Simulation summary

Formula, Method, Remark, Result
amorphous As26Se41Te33, r²SCAN+rVV10, a learned potential made the glass; this method failed its lab check; its conductivities tend to be low, 600 K thermal conductivity by the Allen-Feldman (AF) method 0.138 W/m-K
amorphous La32Zr29Mg21Hf18 oxide, r²SCAN+rVV10, a learned potential made the glass, mass density 6.14 g/cc
amorphous In75Ga25 oxide, r²SCAN+rVV10, a learned potential made the glass, "amorphous limit of thermal conductivity (Cahill–Pohl) at 300 K 0.88 W/m-K; κ_min (Cahill-Pohl, high-T limit) 0.97 W/m-K; vL 4.76 km s⁻¹; S-wave velocity 2.44 km s⁻¹"
a-Si0.62P0.2Zn0.18O1.92, r²SCAN+rVV10, a learned potential made the glass, clamped-ion relative permittivity 2.31; static relative permittivity 5.05